DFT results

compound & space group & theory & result \\
\hline
YNiCu intermetallic & Pmma & r2SCAN meta-GGA & ε$_{2}$^inter(3 eV) 12; ε$_{2}$^inter(5 eV) 5.0 \\
Ba$_{2}$RhAuZn$_{6}$ intermetallic & Fm-3m & r2SCAN meta-GGA & Ba 5p PDOS per atom integrated over occupied states 6.0; barycentre of the filled part of the Ba 5p band referenced to the Fermi energy -14.43 eV; Rh 4d PDOS per atom integrated over occupied states 8.9; barycentre of the filled part of the Rh 4d band referenced to the Fermi energy -2.81 eV; Au 5d PDOS per atom integrated over occupied states 9.8; barycentre of the filled part of the Au 5d band referenced to the Fermi energy -5.41 eV \\
Sr$_{2}$Zn$_{4}$AlGe$_{3}$ (strontium zinc aluminum germanide) & P-4m2 & r2SCAN meta-GGA & average interband ε₂ between 800 and 2500 nm 16 \\
Li$_{8}$P$_{2}$Se & Immm & r2SCAN meta-GGA & electron effective mass m$_{n}$* (density of states) 0.93 m_e; conduction-band effective DOS at 300 K 2.2e+19 cm^-3; energy separation to the next conduction band 0.91 eV; hole mass 0.68 m_e; hole density-of-states effective mass 1.4 m_e; valence-band effective DOS at 300 K 4.1e+19 cm^-3 \\
C$_{18}$H$_{32}$O$_{22}$Y$_{2}$ & P-1 & HSE06 hybrid DFT & theoretical minimum direct energy gap 3.38 eV; theoretical E$_{g}$^SOC 3.38 eV \\
FeCo$_{5}$ intermetallic & Cmmm & r2SCAN meta-GGA & electronic density of states at the Fermi level N(E$_{F}$) 0.74 per eV per atom \\
Gd6AmO12 & R-3 & r2SCAN meta-GGA & shortest Am–O bond length 2.08 Å; shortest Gd–O bond length 2.25 Å \\
Pd$_{2}$CuAg$_{3}$ intermetallic & P-1 & r2SCAN meta-GGA & ħω_p 6.24 eV; Fermi velocity v$_{F}$ (rms) 8.86 ×10⁵ m/s; electrical resistivity times electron MFP 11.5 ×10⁻¹⁶ Ω m²; ħω_p,min 6.18 eV; largest principal plasma frequency 6.32 eV; figure of merit ρλ along the optimal transport axis 10.8 ×10⁻¹⁶ Ω m² \\
Tl$_{2}$FeCrF$_{6}$ (thallium iron chromium fluoride) & I4/mmm & r2SCAN+U & formation energy per atom -2.37 eV atom⁻¹ \\
Zr$_{2}$CrPd intermetallic & P4/mmm & r2SCAN meta-GGA & CIE L* 80; a* value -3; CIELAB b* 8; chroma C* 9 \\
Sr$_{5}$Bi$_{3}$O (strontium bismuth oxide) & I4/mcm & HSE06 hybrid DFT & max. abs. magnetic moment per Bi atom (within atomic spheres) 0.19 μB \\
Nb3NiAl3Ge2 & P-62m & r2SCAN meta-GGA & average interband ε₂ between 800 and 2500 nm 39 \\
CuZnGa intermetallic & F-43m & r2SCAN meta-GGA & average volume per atom 15.5 Å³ per atom \\
Y$_{3}$PtZn$_{3}$Ge$_{2}$ (yttrium platinum zinc germanide) & P-62m & r2SCAN meta-GGA & EFG V$_{zz}$ (Y) 1.81 ×10²¹ V/m²; yttrium electric field gradient (EFG) asymmetry parameter 0.79; EFG V$_{zz}$ (Zn) -5.00 ×10²¹ V/m²; zinc electric field gradient (EFG) asymmetry parameter 0.56; unsigned quadrupole coupling constant (QCC) of Zn 14.8 MHz; highest nuclear quadrupole resonance frequency of zinc 4.20 MHz \\
Mg$_{3}$HgS$_{4}$ (magnesium mercury sulfide) & P-43m & r2SCAN meta-GGA & average Bader volume per Mg atom 6.4 Å3; average Bader volume per Hg atom 25.3 Å3; average Bader volume per S atom 35.8 Å3 \\
Mg$_{2}$In$_{3}$CrS$_{8}$ (magnesium indium chromium sulfide) & R-3m & r2SCAN shifted to the HSE06 gap & refractive index perpendicular to the c axis at 589 nm 2.56; n$_{c}$(589 nm) 2.62 \\
Ta4Cu3 & P6/mmm & r2SCAN meta-GGA & average volume per atom 15.1 Å³ per atom \\
Mg$_{8}$Pd$_{2}$Cu intermetallic & C2/m & r2SCAN meta-GGA & ħω_p 6.21 eV; Fermi velocity v$_{F}$ (rms) 9.04 ×10⁵ m/s; electrical resistivity times electron MFP 12.1 ×10⁻¹⁶ Ω m²; ħω_p,min 5.49 eV; largest principal plasma frequency 6.55 eV; figure of merit ρλ along the optimal transport axis 11.0 ×10⁻¹⁶ Ω m² \\
Cs$_{8}$AmO$_{6}$ (cesium americium oxide) & R-3 & HSE06 hybrid DFT & theoretical band-gap energy 1.63 eV \\
C$_{7}$H$_{7}$N$_{3}$O$_{2}$ & Pc & r2SCAN+rVV10 & theoretical band-gap energy 1.54 eV \\
Ta$_{4}$NbSe$_{10}$ (tantalum niobium selenide) & R3m & r2SCAN+rVV10 & ħω_p 1.89 eV; Fermi velocity v$_{F}$ (rms) 2.61 ×10⁵ m/s; electrical resistivity times electron MFP 39.6 ×10⁻¹⁶ Ω m²; ħω_p,min 0.67 eV; largest principal plasma frequency 2.26 eV; figure of merit ρλ along the optimal transport axis 27.2 ×10⁻¹⁶ Ω m² \\
BaBi$_{3}$Fe$_{3}$TiO$_{12}$ & R3 & r2SCAN+U shifted to the HSE06 gap & refractive index extrapolated to infinite wavelength 2.37; ε$_{inf}$ 5.61; index of refraction at 589 nm 2.48; long-wavelength birefringence 0.083; refractive-index anisotropy at 589 nm 0.105; Abbe number (ν$_{d}$) 17 \\
Bi$_{2}$InCrO$_{6}$ (bismuth indium chromium oxide) & P2$_{1}$/c & r2SCAN+U & magnetization M 0.30 μB/atom \\
Sr$_{3}$Pd$_{2}$Ag$_{2}$Ge$_{4}$ (strontium palladium silver germanide) & Immm & r2SCAN meta-GGA & product of resistivity and electron mean free path along the least favourable axis 54.1 ×10⁻¹⁶ Ω m² \\